Sc3In3TiSe8 (space group R-3m) by DFT (PBEsol) → isotropic shear modulus μ (Hill approximation) 29.03 GPa, VRH Young's modulus 70.67 GPa, stiffness matrix element C11 87.11 GPa, stiffness matrix element C12 21.91 GPa, stiffness matrix element C13 22.04 GPa, stiffness matrix element C33 70.10 GPa
Ta3Ag2 (space group I4/mmm) by MACE-MPA-0 (machine-learned potential) → isotropic shear modulus μ (Hill approximation) 38.67 GPa, VRH Young's modulus 104.7 GPa, stiffness matrix element C11 192.7 GPa, stiffness matrix element C12 144.5 GPa, stiffness matrix element C13 114.0 GPa, stiffness matrix element C33 104.2 GPa
Hg3S2Se (space group P63mc) by Stillinger-Weber (force field) → isotropic shear modulus μ (Hill approximation) 22.21 GPa, VRH Young's modulus 59.56 GPa, stiffness matrix element C11 93.91 GPa, stiffness matrix element C12 49.16 GPa, stiffness matrix element C13 44.28 GPa, stiffness matrix element C33 97.91 GPa
cubic perovskite TlNiF3 (space group Pm-3m) by DFT (PBEsol) (remark: not the ground state) → isotropic shear modulus μ (Hill approximation) 36.28 GPa, VRH Young's modulus 95.84 GPa, stiffness matrix element C11 143.2 GPa, stiffness matrix element C12 62.21 GPa, stiffness matrix element C44 33.71 GPa, highest spin magnetic moment among all atomic sites 1.720 Bohr magnetons
Cs6RbKAg4P4 (space group Cm) by PET-OMAD-S (machine-learned potential) → isotropic shear modulus μ (Hill approximation) 8.47 GPa, VRH Young's modulus 22.03 GPa, Poisson's ratio from the Hill-averaged bulk and shear moduli 0.301, polycrystalline longitudinal elastic wave velocity vl 2.494 km s⁻¹, polycrystalline transverse sound velocity 1.331 km s⁻¹, θD from elastic constants 139.3 K
Ge2Si7C (space group Imm2) by DFT (PBEsol) → isotropic shear modulus μ (Hill approximation) 60.15 GPa, VRH Young's modulus 150.1 GPa, Poisson's ratio from the Hill-averaged bulk and shear moduli 0.247, empirical Vickers hardness estimate 9.083 GPa, polycrystalline longitudinal elastic wave velocity vl 7.486 km s⁻¹, polycrystalline transverse sound velocity 4.338 km s⁻¹
Hg2CdSeTe2 (space group P3m1) by vdW-DF3-opt2 → isotropic shear modulus μ (Hill approximation) 11.88 GPa, VRH Young's modulus 32.50 GPa, stiffness matrix element C11 60.88 GPa, stiffness matrix element C12 33.27 GPa, stiffness matrix element C13 28.57 GPa, stiffness matrix element C33 64.36 GPa
HgZn3Se2Te2 (space group Pmm2) by DFT (PBEsol) → isotropic shear modulus μ (Hill approximation) 21.57 GPa, VRH Young's modulus 57.11 GPa, Poisson's ratio from the Hill-averaged bulk and shear moduli 0.324, polycrystalline longitudinal elastic wave velocity vl 3.621 km s⁻¹, polycrystalline transverse sound velocity 1.848 km s⁻¹